Simulation summary

Crystal  Case  Theory  Remark  Harmonic wavenumber [cm-1]  Harmonic wavenumber with D in place of H [cm-1]
Q³ α-cristobalite SiO$_{2}$(101) surface (4.9 SiOH nm⁻²)  band of the Si-O stretch of O bonded to Hf and Si (mixed with the Hf-O stretch of O bonded to Hf and Si; one mode per cell) at the reacting site before the step O-Hf(NEtMe)(OH)2* + H2O → O-Hf(OH)3* + HNEtMe (earlier: Hf(NEtMe)4 binds at O-H and loses NEtMe as HNEtMe, then H2O replaces the grafted group's NEtMe with OH, releasing HNEtMe (twice)), simulation cell of 1.6 nm²  r²SCAN+rVV10  such values missed their lab check in r2SCAN+rVV10  1057  1053